Q: What does TPSS give for orthorhombic CrTi₂Si₆ (No. 21) (remark: doubtful: it includes the strain energy of another functional's geometry)?
A: The energy of formation is -0.5 eV per atom.

Task: estimate the DFT (PBEsol) result for tetragonal NiCo₂Ru₂ (No. 107).
Answer: energy of formation 0.1 eV per atom

Task: estimate the MACE-MPA-0 (machine-learned potential) result for SrCuO6I (P-31c).
Answer: energy of formation -1.2 eV per atom

Q: What does BEEF-vdW give for double perovskite OsCoSr₂O₆ (No. 87)?
A: The energy of formation is -1.9 eV per atom.

Q: What does r2SCAN meta-GGA give for monoclinic MoLi₂Na₂O₄ (No. 12)?
A: The energy of formation is -1.9 eV per atom.

Q: What does DFT (PBEsol) give for rhombohedral In₂Ta₃S₆ (No. 155)?
A: The energy of formation is -1.0 eV per atom.

Q: What does r2SCAN meta-GGA give for Hf7AlC2N2 (Pmm2)?
A: The energy of formation is -0.9 eV per atom.

Task: estimate the DFT-LDA result for trigonal ordered Sr₀.₅Ca₀.₅AuPb (No. 164) (remark: doubtful: it includes the strain energy of another functional's geometry).
Answer: energy of formation -0.6 eV per atom

Task: estimate the DFT-LDA result for tetragonal SnPt₂Pu₂ (No. 127).
Answer: energy of formation -0.8 eV per atom

Task: estimate the DFT (PBEsol) result for tetragonal SnCd₂Pb₂S₅ (No. 107).
Answer: energy of formation -0.5 eV per atom

Task: estimate the DFT (PBEsol) result for orthorhombic ordered HgSn₀.₅Si₀.₅P₂ (No. 39).
Answer: energy of formation 0.0 eV per atom

Task: estimate the DFT-LDA result for orthorhombic ordered Cd₀.₅Hg₀.₅S₀.₅Se₀.₅ (No. 46).
Answer: energy of formation -0.4 eV per atom